{"compound": "Σ85 (920)[001] symmetric tilt grain boundary in fcc Cu", "method": "r2SCAN + Landauer transport", "remark": "this method missed its lab check", "specific resistance [fΩ m²]": 0.122, "mean electron reflection probability [%]": 12.1, "Landauer conductance per area [×10¹⁵ S/m²]": 0.9958}
{"compound": "amorphous Ga2O3", "system": "O atom (bonded to 4 Ga; 3.14 Å from the defect) at interstitial H (charge -1; as a hydroxyl; nearest metals Ga at 2.6 Å, Ga at 2.6 Å, Ga at 2.8 Å, Ga at 2.8 Å and Ga at 2.9 Å)", "method": "HSE06 on r2SCAN geometries", "remark": "such values missed their lab check; a learned potential made the glass; metals trap two of the electrons, and in HSE06 such forms are almost never as stable as charge +1", "quadrupole coupling C_Q of ¹⁷O [MHz]": 2.91}
{"compound": "amorphous InGaZnO4 (cooled at 3 K/ps)", "system": "O atom (bonded to 4 In and 1 Zn at 2.09 to 2.37 Å), defect-free, quenched sample 7", "method": "r2SCAN with semicore states", "remark": "such values missed their lab check; a learned potential made the glass; the sign means little, as η is near 1", "quadrupole coupling C_Q of ¹⁷O [MHz]": 0.76}
{"compound": "gas-phase negative ion formation via e⁻ + HfF4(NH3) → HfF3(NH3) + F⁻", "method": "ωB97M-V//ωB97X-D3(BJ)", "remark": "not checked against measurements", "thermochemical threshold energy at 0 K [eV]": 3.73}
{"compound": "gas-phase proton-transfer reaction Al(C2H5)3 + CH3OH → Al(C2H5)2(CH3O) + C2H6", "method": "ωB97X-D3(BJ)", "Al-C distance (reacting bond in the first reactant) [Å]": 1.96, "Al-C Mayer bond order (reacting bond in the first reactant)": 1.03, "Hirshfeld charge on the Al in the first reactant [e]": 0.57, "H-O distance (reacting bond in the second reactant) [Å]": 0.96, "H-O Mayer bond order (reacting bond in the second reactant)": 0.98}
{"compound": "second transition state in the aqueous cleavage of the Si-O bond of Si(OH)3-OSi(OH)3 (a cluster model of SiO2) by two HF", "system": "3 further explicit waters, etchant at 1 mol/L, its parts already together, associative path; at this point: Si-O breaks and 2 H transfers", "method": "ωB97M-V/SMD//B3LYP-D4", "Si-O Wiberg bond order (bond to the leaving group)": 0.20, "intrinsic atomic orbital charge on the central Si [e]": 1.97, "intrinsic atomic orbital charge on the leaving O [e]": -0.89}
{"compound": "abstraction BBr3(g) + SiCl3(g) → BBr2(g) + SiBrCl3(g)", "method": "PW6B95-D3(BJ)//ωB97X-D3(BJ)", "remark": "the same calculation in ωB97M-V missed its lab check on activation energies", "activation enthalpy at 298 K (from separated reactants, doublet path) [kJ/mol]": 38.8}
{"compound": "the product complex of the gas-phase abstraction GaF3 + SiH3 → GaF2 + SiH3F", "system": "doublet", "method": "ωB97X-D3(BJ)", "entropy at 298 K and 1 bar relative to the separated reactants [J/(mol K)]": -120.9, "total Hirshfeld charge on the first reactant's atoms [e]": -0.26, "net spin population on the first reactant's atoms": 0.99}
{"compound": "α-tin monoxide", "system": "Bi at the Sn position", "method": "r2SCAN+rVV10", "Bader charge of the Bi atom (defect charge +1) [e]": 1.72}
{"compound": "amorphous MoO3 with 4.1 × 10¹⁴ OH/cm² (model of Mo native oxide)", "system": "tetrakis(ethylmethylamido)hafnium adsorbed, slab cell with a surface area of 1.46 nm²", "method": "r2SCAN+rVV10", "remark": "an electron probably moves on adsorption; one patch of a glass that a learned potential made", "shortest distance from the molecule's Hf to the surface's O [Å]": 2.19, "elongation of the molecule's most stretched Hf-N bond on adsorption [%]": 4, "net Bader charge of the adsorbed molecule [e]": 0.96}
{"compound": "gas-phase negative ion formation via e⁻ + GeH3Br → GeH2Br + H⁻", "method": "r2SCAN-D4//ωB97X-D3(BJ)", "remark": "not checked against measurements", "thermochemical threshold energy at 0 K [eV]": 2.67}
{"compound": "3-atom Pt cluster on bare NiSi(010), in the setting Pnma, whose b is the shortest axis", "system": "lowest-energy configuration found, surface reaction allowed", "method": "r2SCAN+rVV10", "remark": "may include a change of the surface itself; it reacts with the surface, and a lower structure may well be missing; the thin slab distorts; the surface is metastable, as it has a lower form", "shortest Pt-Pt distance within the cluster [Å]": 2.82, "shortest distance to a surface Si atom [Å]": 2.29, "net Bader charge on the cluster [e]": -3.30, "net Hirshfeld spin moment on the cluster [μB]": 0.0, "adhesion energy against the free cluster frozen in this shape (positive if bound) [eV]": 17.61}
{"compound": "ligand-exchange pathway from Rh(CH2CHCH2)(CO)2 + Si2H6 to RhH(CO)2 + CH2CHCH2SiH2SiH3 in the gas phase", "method": "ωB97X-D3(BJ)", "transition-state entropy at 298 K and 1 bar (relative to the separated reactants, singlet path, step 1 of 2) [J/(mol K)]": -173.3, "zero-point contribution to the transition-state enthalpy (relative to the separated reactants, singlet path, step 1 of 2) [kJ/mol]": 6.3}
{"compound": "gas-phase DEA channel Si(CF3)Cl + e⁻ → SiCl + CF3⁻", "method": "r2SCAN-D4//ωB97X-D3(BJ)", "remark": "not checked against measurements", "thermochemical threshold energy at 0 K [eV]": 1.17}
{"compound": "interstitial O in amorphous In-Zn-O with an In/Zn atomic ratio of 5/1", "system": "site that at defect charge 0 hosts a peroxo group, with two O–In bonds of 2.16 and 2.24 Å from one O and two of 2.16 and 2.28 Å from the other", "method": "HSE06", "remark": "a learned potential made the glass; not checked against measurements, and a related check on crystals missed; the RPA puts such levels lower in energy; one site in one model; includes a lasting rearrangement of the glass", "transition level below conduction band (0/-2) [eV]": 0.34}
{"compound": "gas-phase reaction CdBr2 → CdBr + Br", "method": "PBE0-D3(BJ)", "bond dissociation enthalpy at 298 K [kJ/mol]": 329.6, "reaction entropy at 298 K and 1 bar [J/(mol K)]": 138}
{"compound": "short-circuited Mo(110)/Hf0.5Zr0.5O2(001)/Mo(110) capacitor with a polar Pca2_1 film", "system": "8 cation planes thick, ordered alloy, bcc Mo strained to fit the film, abrupt single-domain model, polarization counted from cubic fluorite, with 1/2 H added for each outermost cation at its top interface, polarized toward the top interface, planes counted from the interface that the polarization points away from", "method": "r2SCAN+rVV10", "remark": "not checked against measurements", "mean cation Bader charge in cation plane 1 [e]": 2.45, "mean cation Bader charge in cation plane 2 [e]": 2.67, "mean cation Bader charge in cation plane 3 [e]": 2.67, "mean cation Bader charge in cation plane 4 [e]": 2.67, "mean cation Bader charge in cation plane 5 [e]": 2.67, "mean cation Bader charge in cation plane 6 [e]": 2.67}
{"compound": "amorphous GaZnO_x (Ga/Zn = 1/2)", "system": "O atom (bonded to 2 Ga and 1 Zn; 2.23 Å from the defect) at interstitial H (charge +1; as a hydroxyl; nearest metals Zn at 2.5 Å, Zn at 2.5 Å, Zn at 2.5 Å, Zn at 2.9 Å and Ga at 2.9 Å)", "method": "HSE06 on r2SCAN geometries", "remark": "such values missed their lab check; a learned potential made the glass", "quadrupole coupling C_Q of ¹⁷O [MHz]": 4.58}
{"compound": "CCH2CH2C adsorbed on Ru(0001)", "method": "r2SCAN+rVV10//rev-vdW-DF2", "remark": "the same calculation in rev-vdW-DF2 missed its lab check", "formation energy (against CH4(g) and H2(g)) [eV]": 3.13}
{"compound": "low-cristobalite SiO2(101) (single-silanol coverage: 4.9 nm⁻²)", "system": "band of the Si-O stretch of OH bonded to Si (mixed with the motion of the slab's own bonds; one mode per cell) at the reacting site after the step Mo(CO)6 → Mo(CO)5* + CO, A_cell = 1.6 nm²", "method": "r2SCAN+rVV10", "remark": "the product may have lower forms", "mean length of the stretching bonds [Å]": 1.618, "Cartesian force constant between the bond's two atoms (along the bond) [eV/Å²]": 28.3, "share of the named motion in the band [%]": 65}
{"compound": "(118)[1-10] symmetric tilt grain boundary in C11b WSi2", "method": "r2SCAN", "remark": "not checked against measurements", "grain boundary energy [J/m²]": 2.327, "excess volume per area [Å]": 0.34}
{"compound": "gas-phase dissociative electron attachment e⁻ + ReO(NMe2) → ReO + NMe2⁻", "method": "ωB97M-V//ωB97X-D3(BJ)", "remark": "not checked against measurements; a ground state's spin is unsure; lacks the spin-orbit correction", "thermochemical threshold energy at 0 K [eV]": 3.40}
{"compound": "gas-phase reaction MoCl4(thf)2 + H2 → MoHCl3(thf)2 + HCl", "system": "thf: tetrahydrofuran", "method": "r2SCAN-D4//PBE0-D3(BJ)", "remark": "not checked against measurements; oxidative addition wasn't searched", "activation enthalpy at 298 K (one step, from separated reactants) [kJ/mol]": 128.0}
{"compound": "Al(CH3)2/W(110)", "method": "rev-vdW-DF2", "remark": "some starts fell apart, so it may be short-lived", "net Bader charge on the adsorbate [e]": 0.31, "work function change on adsorption (one adsorbate per 1.14 nm²) [eV]": -0.33, "highest harmonic wavenumber of the adsorbate [cm-1]": 3031}